Simulation summary

Task: estimate the rev-vdW-DF2 result for the point defect Nb(Cu) in Cu3AsS4 (space group P-43m, no. 215) (1 in 12) (remark: doubtful: the average over energy may be far from the value at the Fermi level itself, and can even change the other way).
Answer: density of electronic states g(E) within roughly 0.4 eV on either side of the Fermi level 0.345 states/eV per atom

Task: estimate the DFT-HSE06 result for IrRh5Pt4 (space group P4/mmm, no. 123).
Answer: density of electronic states g(E) within roughly 0.4 eV on either side of the Fermi level 0.952 states/eV per atom

Task: estimate the OFR2 result for TaFePt2 (space group I4/mmm, no. 139).
Answer: density of electronic states g(E) within roughly 0.4 eV on either side of the Fermi level 0.565 states/eV per atom, spin polarization near the Fermi level -44.48 % and maximum atom-resolved spin moment 2.505 Bohr magnetons

Task: estimate the BLYP result for the neutral point defect v(Ru) (12-fold site) in YRu6P4 (space group P-6m2, no. 187) (33-atom cell) (remark: doubtful: the average over energy may be far from the value at the Fermi level itself, and can even change the other way).
Answer: density of electronic states g(E) within roughly 0.4 eV on either side of the Fermi level 0.517 states/eV per atom

Q: What does DFT-HSE06 give for the neutral point defect Al(Pt) in PtNi3Al4 (space group I4/mmm, no. 139) (32-atom cell)?
A: The density of electronic states g(E) within roughly 0.4 eV on either side of the Fermi level is 0.279 states/eV per atom.

Task: estimate the DFT-HSE06 result for the point defect Ge(C) in Si11C (space group P3m1, no. 156) (1 in 4).
Answer: density of electronic states g(E) within roughly 0.4 eV on either side of the Fermi level 0.056 states/eV per atom

Task: estimate the rev-vdW-DF2 result for PdF5 (space group C2/c, no. 15).
Answer: density of electronic states g(E) within roughly 0.4 eV on either side of the Fermi level 0.883 states/eV per atom

Task: estimate the DFT-PBEsol result for a neutral La-on-Pd antisite (site 3 of 3) in La2PtPd5 (space group Pbam) (32-atom cell).
Answer: density of electronic states g(E) within roughly 0.4 eV on either side of the Fermi level 0.237 states/eV per atom